DFT results

PBEsol+SOC run on tetragonal PtNi4 (space group #87) finished: magnetic moment = 0.56 μB/atom
PBEsol run on tetragonal Dy2VAsO8 (space group #119), superlattice with 1/1 periodicity finished: magnetic moment = 0.83 μB/atom
PBEsol run on monoclinic Fe3Co3Ni2 (space group #13), superlattice with 2/2 periodicity finished: magnetic moment = 1.70 μB/atom
AM05 run on rhombohedral ZrMnZn3Cu (space group #160) finished: magnetic moment = 0.33 μB/atom